Calculated properties

* ErReO₅ (I4̄): PBE0 (remark: 4f levels left out) calculated minimum direct band gap 5.13 eV
* CaZnTaN3 (Cc): HSE calculated minimum direct band gap 4.13 eV, calculated band gap with SOC 3.92 eV, mass density 6.26 g/cm^3, energy above the convex hull of competing phases 10 meV per atom
* Mg₂Sb₃(BF₄)₄F₉ (P3): r²SCAN+rVV10 calculated minimum direct band gap 5.34 eV
* Ba₅Bi₆ (Fdd2): HSE calculated minimum direct band gap 0.90 eV
* ZnSb2 (Pna21): HSE calculated minimum direct band gap 1.37 eV
* RbTaTeO6 (Imma): r²SCAN calculated minimum direct band gap 3.54 eV
* KGaSb₄ (Pnma): HSE calculated minimum direct band gap 0.76 eV
* KCuCrO₄F (Pna2₁): HSE calculated minimum direct band gap 3.02 eV
* ZnAl₂SiN₄ (P4̄2m): r²SCAN calculated minimum direct band gap 3.51 eV
* RbMn₄O₈ (Cm): r²SCANh calculated minimum direct band gap 1.83 eV, mass density 5.10 g/cm^3, energy above the convex hull of competing phases 0 meV per atom
* Li₃BaSrNbN₄ (Cc): HSE calculated minimum direct band gap 3.30 eV, calculated band gap with SOC 3.19 eV, mass density 4.39 g/cm^3, energy above the convex hull of competing phases 11 meV per atom
* KCa₃GaAl₂Ge₃O₁₄ (Cm): HSE calculated minimum direct band gap 4.98 eV
* YMoB₄ (Pbam): HSE calculated minimum direct band gap 0.64 eV [lab value: band gap 0.28 eV (resistivity vs temperature)]
* NaZnSnAs (P2₁2₁2₁): HSE calculated minimum direct band gap 0.81 eV
* InAlSe₃ (Cmc2₁): HSE calculated minimum direct band gap 1.95 eV
* BiSbSe4 (C2/m): HSE calculated minimum direct band gap 1.20 eV
* Si₂AsP (P6̄m2): HSE calculated minimum direct band gap 2.22 eV
* RbSn2B7N7(PF6)F4 (Pc): HSE calculated minimum direct band gap 4.47 eV, mass density 2.39 g/cm^3
* Na3Au5S4 (Ccc2): HSE calculated minimum direct band gap 3.07 eV
* Rb₂MgSnTe₄ (I4̄2m): HSE calculated minimum direct band gap 1.97 eV
* Dy2Sn2O7 (Fd-3m): HSE (remark: 4f levels left out) calculated minimum direct band gap 4.54 eV, calculated band gap with SOC 4.53 eV
* RbNaAl₂Te₄ (P4/mcc): HSEsol calculated minimum direct band gap 2.28 eV, mass density 4.58 g/cm^3, energy above the convex hull of competing phases 13 meV per atom
* KNa₄Ca₄(AsO₄)₄F (P1): HSE calculated minimum direct band gap 5.71 eV
* SrLa₂Ta₂O₃N₄ (Cmc2₁): HSE calculated minimum direct band gap 1.84 eV